Si dangling bond (backed by three O) with added Cl near the interface of SiO2 on Si0.75Ge0.25(001) strained to Si, 3.6 Å from interface 2 on the amorphous SiO₂ side
functional: HISS
remark: one site in one model; shallow levels aren't counted; a lower structure may be missing
stable charge across the gap of Si0.75Ge0.25: 0.00 e

B on Si's site with added H near the interface of HfO2/SiO2 on Si0.75Ge0.25(001) strained to Si, 7.3 Å into the Si0.75Ge0.25 from interface 1, the upper (001) face of Si0.75Ge0.25 against SiO2
functional: HISS
remark: one site in one model; shallow levels aren't counted
stable charge across the gap of Si0.75Ge0.25: 0.00 e